Calculated properties

CHGNet 0.3.0+D3(BJ) (machine-learned potential) gives 3R-MoSe₂ (biaxially strained by +1.2% in the (0001) plane) an energy relative to the unstrained cell of 3.501 meV/atom and a mean in-plane stress, positive in tension of 2.269 GPa.